Simulation summary

r²SCAN+rVV10 gives (cyclopentadienyl)trimethoxohafnium adsorbed on a full inhibitor layer of aniline (bound by aniline → C6H6N* + ½ H2; 2.7 per nm²) on bare W(110) (1.48 nm² cell) a closest O···H contact, O of the molecule to H of an inhibitor of 2.13 Å, a z(Hf, precursor) − z(top heavy atom, undisturbed layer) of 1.1 Å and a net QTAIM (Bader) charge of the adsorbed species of 0.00 e.